We ran r²SCAN on orthorhombic ordered V3Sn0.75Ge0.25 (space group Pmmm) and found that its mean Bader charge (V) is 0.42 e, its mean Bader charge (Sn) is -1.25 e and its mean Bader charge (Ge) is -1.32 e.
When tetragonal TaRbFr2Po4 (space group I-42m) is calculated with r2SCAN+rVV10, the mean Bader charge (Fr) is 0.75 e, the mean Bader charge (Rb) is 0.79 e, the mean Bader charge (Ta) is 1.31 e and the mean Bader charge (Po) is -0.90 e.